First-principles data

Crystal, Space group, Theory, Formation energy per atom [eV atom⁻¹]
SbCl2F3, Cm, r²SCAN+D4, -1.81
Hf2Co2In, Cmmm, r2SCAN, -0.30
AuAlS2, R-3m, r2SCAN, -0.86
PdPtAg2Cd4, P4/mmm, r²SCAN+rVV10, -0.26
BiGaO3, P4mm, r2SCAN, -1.67
K2BaPo2, C2/m, r2SCAN, -1.35
TiNi2Be, R-3m, r2SCAN, -0.41
Rh3SnB, P4/mbm, PBE, -0.43
Ag2AuAsS4, Pmn2_1, r²SCAN+rVV10, -0.07
MnNiAs2, P-3m1, r2SCAN, -0.35
Zr4CuHg3, I4/mmm, PBE, -0.14
ScNi2B2C (scandium nickel borocarbide), I4/mmm, r2SCAN, -0.54